An O atom (neighbours Ga at 1.88 Å (which has 4 O), Zn at 1.92 Å (4 O), Zn at 2.05 Å (4 O), Zn at 2.18 Å (5 O)) in amorphous Ga-Zn oxide (Ga:Zn = 1:2) (defect-free, quenched sample 1, 1 eV broadening, energy scale calibrated to ZnO's measured peak) was studied in r2SCAN with half a core hole (remark: not checked against measurements; a learned potential made the glass), where its maximum cross-section σ_max of the 1st of 3 O K-edge absorption peaks equals 0.85 Mb, its cross section at the 2nd of 3 maxima in the O K-edge NEXAFS equals 1.18 Mb and its σ_abs at the 3rd of 3 O K-edge peaks equals 0.90 Mb.
the reaction Ni(tmeda)(C2H5)Cl* → Ni(tmeda)(C2H4)Cl* + H* on Ni(111) (tmeda: tetramethylethylenediamine) was studied in rev-vdW-DF2 (remark: this method puts whole depositions too far uphill), where its energy of reaction with all species adsorbed separately equals -0.43 eV.